Q: What does PET-OMat-S (machine-learned potential) give for Mn5Fe5B4Si2 (Cm) (-2% biaxial strain in the (001) plane)?
A: The volume is 9.6 Å³/atom.

Task: estimate the GFN1-xTB (tight binding) result for boron nitride (Fmm2, no. 42) ((010) in-plane biaxial strain of +1.5%).
Answer: energy relative to the unstrained cell 13.37 meV/atom and mean in-plane stress, positive in tension 14.85 GPa

Q: What does GGA-PBEsol give for Al2Cu (P-3m1, no. 164) (+1.5% uniaxial deformation along [1-100])?
A: The lowest optical phonon at the zone centre (negative if imaginary) is 159.7 cm⁻¹.

Q: What does r²SCAN give for Nb2CSi (R-3m, no. 166)?
A: The density of states within about 0.2 eV of the Fermi level is 0.601 states/eV per atom and the mean Fermi velocity is 4.684 10⁵ m/s.

Q: What does GGA-PBEsol give for VNbC2 (P-6m2, no. 187)?
A: The volume is 10.2 Å³/atom.

Task: estimate the optB88-vdW result for ScBN2 (Pmm2) (remark: doubtful).
Answer: electron effective mass 3.97 m_e

Task: estimate the DFT-LDA result for CuFe2Se4 (Fd-3m, no. 227).
Answer: density of states within about 0.4 eV of the Fermi level 0.922 states/eV per atom, spin polarisation near the Fermi level -35.08 % and largest spin moment on one atom 0.505 μB

Q: What does GGA-PBE give for Sr3CaF8 (Pm-3m)?
A: The formation energy is -3.93 eV/atom.

Q: What does revPBE give for ZrTiN2 (P4/mmm)?
A: The density of states within about 0.2 eV of the Fermi level is 0.407 states/eV per atom and the mean Fermi velocity is 7.454 10⁵ m/s.

Q: What does PET-OMAD-S (machine-learned potential) give for NaNbS2 (P63/mmc) (+3% biaxial strain in the (10-10) plane) (remark: without LO-TO splitting)?
A: The highest zone-center phonon is 385 cm-1.

Task: estimate the GGA-PBEsol result for Sb3Al3P5As (P3m1, no. 156).
Answer: volume 25.1 Å³/atom

Task: estimate the r²SCAN result for an isolated sheet of Sb2Se2Te (+2.25% in-plane uniaxial strain perpendicular to the shortest lattice vector).
Answer: ionization potential 5.67 eV